* ZnPo (zinc polonide) (#216): DFT (r2SCAN) net spin moment 0.0 μB per atom
* Zn₂Ni₃TeO₈ (#166): DFT (r2SCAN) net spin moment 0.0 μB per atom
* CuMg2GaS4 (I-4): r²SCAN+rVV10 net spin moment 0.0 μB per atom
* Cu₃BeI₅ (#21): r²SCAN+rVV10 net spin moment 0.0 μB per atom